Calculated properties

surface of amorphous Al₂O₃, initially clean, with HBr adsorbed at an areal density of 9.9 nm⁻², 1.11 nm² surface cell by r²SCAN+rVV10 (remark: a rebuilt layer, which a real surface needn't reach; from a provisional projection; one patch of a glass that a learned potential made) -> average Br–Al ICOHP of added Br bonded to 1 Al -6.33 eV, mean bromine–aluminum bond order (ICOBI) for added bromine bound to 1 Al 0.86